Computed values

crystal	space group	case	method	remark	result
ZnO	-	Sn substitutional on Zn (Sn_Zn), charge +1, spin 1/2, about C3v symmetry, nucleus: Zn with 4 O at 1.94 to 2.04 Å, 3.32 Å from the atom with the most spin, mean of 6 alike	r2SCAN on HSE06 geometries	probably depends on the cell's size	CQ(⁶⁷Zn) 14.6 MHz; spin-up minus spin-down electron count in the atom's Voronoi cell 0.010 electrons
InGaZnO4	P2/m	Zn on Ga's site next to Zn on Ga's site, Ga and Zn ordered in rows, charge -1, spin 1/2, about Cs symmetry, nucleus: Zn with 4 O at 1.96 to 2.00 Å, 2.0 Å from the atom with the most spin	HSE06	-	CQ(⁶⁷Zn) 10.6 MHz; asymmetry parameter η 0.18; spin-up minus spin-down electron count in the atom's Voronoi cell 0.002 electrons; spin-up minus spin-down s occupation in the atom's PAW sphere -0.004 electrons; integrated p spin density inside the atomic PAW sphere -0.006 electrons; d contribution to the site's PAW-sphere spin magnetisation 0.011 electrons